Computed values

Q: What does DD-RSH-CAM give for a Ca-for-B substitution in c-boron nitride (remark: this charge state isn't settled)?
A: The nearest-neighbour Ca–N distance, charge state +2 is 1.95 angstrom, the off-center displacement of Ca (charge state +2) is 0.22 angstrom, the nearest-neighbour Ca–N distance, charge state +1 is 1.93 angstrom, the off-center displacement of Ca (charge state +1) is 0.27 angstrom, the nearest-neighbour Ca–N distance, charge state 0 is 1.91 angstrom and the off-center displacement of Ca (charge state 0) is 0.21 angstrom.